DFT results

Compound & Space group & Functional & Calculated band gap [eV] \\
\hline
Ta3N4 & P21/m & GGA-PBE & 0.00 \\
RhKS2 & R-3m & r²SCANh & 2.03 \\